First-principles data

crystal & space group & theory & remark & result \\
\hline
MoNbBa$_2$N$_5$ & Cmc2$_1$, orthorhombic & r2SCAN shifted to the HSE06 gap & - & computed absorption onset relative to the band gap 0.26 eV; direct optical absorption onset E$_{onset}$ at 10 μm⁻¹ 3.29 eV; α$_{direct}$ at λ = 589 nm 0.00 per μm; ideal solar cell efficiency for a 0.5 μm thick absorber with direct absorption only 7.4 % \\
AlZnON & Pmc2$_1$, orthorhombic & r2SCAN shifted to the HSE06 gap & - & computed absorption onset relative to the band gap 0.37 eV; direct optical absorption onset E$_{onset}$ at 10 μm⁻¹ 4.60 eV; α$_{direct}$ at λ = 589 nm 0.00 per μm; ideal solar cell efficiency for a 0.5 μm thick absorber with direct absorption only 4.9 % \\
NpRbSeS & R3m, rhombohedral & r2SCAN+rVV10 shifted to the HSE06 gap & - & computed absorption onset relative to the band gap 0.11 eV; direct optical absorption onset E$_{onset}$ at 10 μm⁻¹ 1.90 eV; α$_{direct}$ at λ = 589 nm 19 per μm; ideal solar cell efficiency for a 0.5 μm thick absorber with direct absorption only 27.7 % \\
AcDy$_2$Tl$_3$Te$_6$ & C2/m, monoclinic & r2SCAN+rVV10 shifted to the HSE06 gap & 4f levels left out & computed absorption onset relative to the band gap 1.11 eV; direct optical absorption onset E$_{onset}$ at 10 μm⁻¹ 2.88 eV; α$_{direct}$ at λ = 589 nm 0.066 per μm; ideal solar cell efficiency for a 0.5 μm thick absorber with direct absorption only 7.6 % \\
Au$_2$Rb$_2$P$_2$S$_6$ & C2/m, monoclinic & r2SCAN+rVV10 shifted to the HSE06 gap & - & computed absorption onset relative to the band gap 0.12 eV; direct optical absorption onset E$_{onset}$ at 10 μm⁻¹ 3.73 eV; α$_{direct}$ at λ = 589 nm 0.00 per μm; ideal solar cell efficiency for a 0.5 μm thick absorber with direct absorption only 7.7 % \\
Ba2MgBi2 & Ibam & r2SCAN+rVV10 shifted to the HSE06 gap & - & computed absorption onset relative to the band gap 0.12 eV; direct optical absorption onset E$_{onset}$ at 10 μm⁻¹ 1.83 eV; α$_{direct}$ at λ = 589 nm 19 per μm; ideal solar cell efficiency for a 0.5 μm thick absorber with direct absorption only 28.8 % \\
ScY$_2$Li$_3$Te$_6$ & C2/m, monoclinic & r2SCAN shifted to the HSE06 gap+SOC & - & computed absorption onset relative to the band gap 0.84 eV; direct optical absorption onset E$_{onset}$ at 10 μm⁻¹ 2.48 eV; α$_{direct}$ at λ = 589 nm 2.6 per μm; ideal solar cell efficiency for a 0.5 μm thick absorber with direct absorption only 11.1 % \\
demicheleite-(Cl) (bismuth sulfochloride) & Pnma, orthorhombic & r2SCAN shifted to the HSE06 gap+SOC & - & computed absorption onset relative to the band gap 0.38 eV; direct optical absorption onset E$_{onset}$ at 10 μm⁻¹ 2.91 eV; α$_{direct}$ at λ = 589 nm 0.12 per μm; ideal solar cell efficiency for a 0.5 μm thick absorber with direct absorption only 14.6 % \\
Th2S3-type titanium(III) oxide & - & r2SCAN+U shifted to the HSE06 gap & - & computed absorption onset relative to the band gap 0.19 eV; direct optical absorption onset E$_{onset}$ at 10 μm⁻¹ 1.79 eV; α$_{direct}$ at λ = 589 nm 23 per μm; ideal solar cell efficiency for a 0.5 μm thick absorber with direct absorption only 27.7 % \\
PuCdTl$_2$Se$_4$ & P2/m, monoclinic & r2SCAN+rVV10 shifted to the HSE06 gap & - & computed absorption onset relative to the band gap 0.05 eV; direct optical absorption onset E$_{onset}$ at 10 μm⁻¹ 1.16 eV; α$_{direct}$ at λ = 589 nm 9.7 per μm; ideal solar cell efficiency for a 0.5 μm thick absorber with direct absorption only 8.4 % \\
Cr$_2$MnNa$_3$S$_6$ & C2/m, monoclinic & r2SCAN shifted to the HSE06 gap & - & computed absorption onset relative to the band gap 0.12 eV; direct optical absorption onset E$_{onset}$ at 10 μm⁻¹ 2.26 eV; α$_{direct}$ at λ = 589 nm 8.1 per μm; ideal solar cell efficiency for a 0.5 μm thick absorber with direct absorption only 20.6 % \\
OsLa$_6$Cl$_{10}$ & P$\bar{1}$, triclinic & r2SCAN+rVV10 shifted to the HSE06 gap & - & computed absorption onset relative to the band gap 0.09 eV; direct optical absorption onset E$_{onset}$ at 10 μm⁻¹ 0.85 eV; α$_{direct}$ at λ = 589 nm 15 per μm; ideal solar cell efficiency for a 0.5 μm thick absorber with direct absorption only 18.4 % \\
PuAgNaS$_3$ & P2$_1$/m, monoclinic & r2SCAN shifted to the HSE06 gap & - & computed absorption onset relative to the band gap 0.12 eV; direct optical absorption onset E$_{onset}$ at 10 μm⁻¹ 1.41 eV; α$_{direct}$ at λ = 589 nm 12 per μm; ideal solar cell efficiency for a 0.5 μm thick absorber with direct absorption only 28.9 % \\
C$_{15}$H$_{11}$ClN$_4$ & P$\bar{1}$, triclinic & r2SCAN+rVV10 shifted to the HSE06 gap & - & computed absorption onset relative to the band gap 0.02 eV; direct optical absorption onset E$_{onset}$ at 10 μm⁻¹ 2.84 eV; α$_{direct}$ at λ = 589 nm 0.00 per μm; ideal solar cell efficiency for a 0.5 μm thick absorber with direct absorption only 6.5 % \\
V$_3$O$_5$F$_3$ & Cc, monoclinic & r2SCAN+U shifted to the HSE06 gap & - & computed absorption onset relative to the band gap 0.14 eV; direct optical absorption onset E$_{onset}$ at 10 μm⁻¹ 2.53 eV; α$_{direct}$ at λ = 589 nm 0.066 per μm; ideal solar cell efficiency for a 0.5 μm thick absorber with direct absorption only 16.7 % \\
PuCrSr$_2$O$_6$ & P$\bar{1}$, triclinic & r2SCAN+U shifted to the HSE06 gap & - & computed absorption onset relative to the band gap 0.13 eV; direct optical absorption onset E$_{onset}$ at 10 μm⁻¹ 2.80 eV; α$_{direct}$ at λ = 589 nm 0.00 per μm; ideal solar cell efficiency for a 0.5 μm thick absorber with direct absorption only 9.6 % \\
ordered Cd$_{0.5}$Zn$_{0.5}$Te & R3m, rhombohedral & r2SCAN+rVV10 shifted to the HSE06 gap & - & computed absorption onset relative to the band gap 0.09 eV; direct optical absorption onset E$_{onset}$ at 10 μm⁻¹ 3.00 eV; α$_{direct}$ at λ = 589 nm 3.2 per μm; ideal solar cell efficiency for a 0.5 μm thick absorber with direct absorption only 25.7 % \\
HgSiAsH & P3m1, trigonal & r2SCAN+rVV10 shifted to the HSE06 gap & - & computed absorption onset relative to the band gap 0.55 eV; direct optical absorption onset E$_{onset}$ at 10 μm⁻¹ 2.46 eV; α$_{direct}$ at λ = 589 nm 0.00 per μm; ideal solar cell efficiency for a 0.5 μm thick absorber with direct absorption only 10.7 % \\
HgCu$_2$SiTe$_2$S$_2$ & C2, monoclinic & r2SCAN shifted to the HSE06 gap & - & computed absorption onset relative to the band gap 0.10 eV; direct optical absorption onset E$_{onset}$ at 10 μm⁻¹ 2.08 eV; α$_{direct}$ at λ = 589 nm 11 per μm; ideal solar cell efficiency for a 0.5 μm thick absorber with direct absorption only 28.7 % \\
ClI₂Ti & No. 38 & r2SCAN+U+rVV10 shifted to the HSE06 gap & - & computed absorption onset relative to the band gap 0.05 eV; direct optical absorption onset E$_{onset}$ at 10 μm⁻¹ 2.83 eV; α$_{direct}$ at λ = 589 nm 0.00 per μm; ideal solar cell efficiency for a 0.5 μm thick absorber with direct absorption only 15.4 % \\
CeSrBr$_6$ & C2/c, monoclinic & r2SCAN+rVV10 shifted to the HSE06 gap & - & computed absorption onset relative to the band gap 0.19 eV; direct optical absorption onset E$_{onset}$ at 10 μm⁻¹ 2.87 eV; α$_{direct}$ at λ = 589 nm 0.00 per μm; ideal solar cell efficiency for a 0.5 μm thick absorber with direct absorption only 8.0 % \\
calcium ferrate(IV) (CaFeO$_3$) & P$\bar{1}$, triclinic & r2SCAN+U shifted to the HSE06 gap & - & computed absorption onset relative to the band gap 0.11 eV; direct optical absorption onset E$_{onset}$ at 10 μm⁻¹ 3.25 eV; α$_{direct}$ at λ = 589 nm 0.00 per μm; ideal solar cell efficiency for a 0.5 μm thick absorber with direct absorption only 10.0 % \\
antimony thiophosphate (SbPS$_4$) & P2$_1$/m, monoclinic & r2SCAN+rVV10 shifted to the HSE06 gap & - & computed absorption onset relative to the band gap 0.21 eV; direct optical absorption onset E$_{onset}$ at 10 μm⁻¹ 2.45 eV; α$_{direct}$ at λ = 589 nm 0.00 per μm; ideal solar cell efficiency for a 0.5 μm thick absorber with direct absorption only 16.0 % \\
Ga$_2$Te$_2$S & Cc, monoclinic & r2SCAN+rVV10 shifted to the HSE06 gap & - & computed absorption onset relative to the band gap 0.30 eV; direct optical absorption onset E$_{onset}$ at 10 μm⁻¹ 2.92 eV; α$_{direct}$ at λ = 589 nm 0.00 per μm; ideal solar cell efficiency for a 0.5 μm thick absorber with direct absorption only 11.3 % \\
Bi$_2$Mg$_4$RbAs & P4/mmm, tetragonal & r2SCAN+rVV10 shifted to the HSE06 gap & - & computed absorption onset relative to the band gap 0.22 eV; direct optical absorption onset E$_{onset}$ at 10 μm⁻¹ 2.46 eV; α$_{direct}$ at λ = 589 nm 5.7 per μm; ideal solar cell efficiency for a 0.5 μm thick absorber with direct absorption only 23.8 % \\
Sr2La2CuTi3O12 & P4/mmm & r2SCAN shifted to the HSE06 gap & - & computed absorption onset relative to the band gap 1.11 eV; direct optical absorption onset E$_{onset}$ at 10 μm⁻¹ 2.57 eV; α$_{direct}$ at λ = 589 nm 0.00 per μm; ideal solar cell efficiency for a 0.5 μm thick absorber with direct absorption only 5.7 % \\
Pb(SH)2 & Pm & r2SCAN shifted to the HSE06 gap+SOC & - & computed absorption onset relative to the band gap 0.21 eV; direct optical absorption onset E$_{onset}$ at 10 μm⁻¹ 2.25 eV; α$_{direct}$ at λ = 589 nm 6.4 per μm; ideal solar cell efficiency for a 0.5 μm thick absorber with direct absorption only 25.1 % \\
Sc$_3$CeNa$_3$Se$_8$ & R$\bar{3}$m, rhombohedral & r2SCAN+rVV10 shifted to the HSE06 gap & - & computed absorption onset relative to the band gap 0.43 eV; direct optical absorption onset E$_{onset}$ at 10 μm⁻¹ 2.59 eV; α$_{direct}$ at λ = 589 nm 0.15 per μm; ideal solar cell efficiency for a 0.5 μm thick absorber with direct absorption only 13.6 % \\
HfH$_2$Se & R3m, rhombohedral & r2SCAN shifted to the HSE06 gap & - & computed absorption onset relative to the band gap 0.17 eV; direct optical absorption onset E$_{onset}$ at 10 μm⁻¹ 1.42 eV; α$_{direct}$ at λ = 589 nm 28 per μm; ideal solar cell efficiency for a 0.5 μm thick absorber with direct absorption only 27.9 % \\
CsKFe2I8 & C2/m & r2SCAN+U+rVV10 shifted to the HSE06 gap & - & computed absorption onset relative to the band gap 0.13 eV; direct optical absorption onset E$_{onset}$ at 10 μm⁻¹ 2.53 eV; α$_{direct}$ at λ = 589 nm 0.00 per μm; ideal solar cell efficiency for a 0.5 μm thick absorber with direct absorption only 15.3 % \\
Ac2NpN2Te2 & C2/m & r2SCAN+rVV10 shifted to the HSE06 gap & - & computed absorption onset relative to the band gap 0.00 eV; direct optical absorption onset E$_{onset}$ at 10 μm⁻¹ 1.11 eV; ideal solar cell efficiency for a 0.5 μm thick absorber with direct absorption only 30.8 % \\
TcCuTlBr$_6$ & P312, trigonal & r2SCAN+rVV10 shifted to the HSE06 gap & - & computed absorption onset relative to the band gap 0.05 eV; direct optical absorption onset E$_{onset}$ at 10 μm⁻¹ 1.28 eV; α$_{direct}$ at λ = 589 nm 3.4 per μm; ideal solar cell efficiency for a 0.5 μm thick absorber with direct absorption only 27.5 % \\